First-principles data

* Ga dangling bond with two As and one O back-bond near the Al2O3/Ga-terminated GaAs(001) interface, 0.5 Å into the GaAs from interface 2, the lower cation-terminated (001) face of GaAs against Al2O3: HSE06 (remark: one site in one model; shallow levels aren't counted) charge state with minimum formation energy at the GaAs VBM 1 e, favored charge state under n-type-limit conditions, E_F = E_C of GaAs -1 e